{"compound": "LaIrIn2", "space_group": "Cmcm, #63", "method": "GGA-PBEsol", "energy of formation [eV/atom]": -0.49}